Within r2SCAN+rVV10//rev-vdW-DF2, decomposition of adsorbed Zn(C2H5)2 to adsorbed Zn(C2H5) and adsorbed C2H5 on the Ru(0001) surface (remark: the same calculation in rev-vdW-DF2 missed its lab check; it probably has a faster way to split; no saddle was found on the path; a reactant or product has no intact minimum) is found to have an energy of the proposed path's top relative to the gas-phase reactant of -1.60 eV.
Zn(C2H5)2* → Zn(C2H5)* + C2H5* on Mo(110) precovered with 10.7 F atoms/nm² (periodic surface cell of 1.12 square nanometres) was studied in RPBE//rev-vdW-DF2 (remark: the layer has a lower arrangement that the search missed; the layer rearranges into a higher form than its reference, and a lower one may exist; no saddle, as the path falls straight to the products), where its energy of the proposed path's top relative to the gas-phase reactant equals 0.16 eV.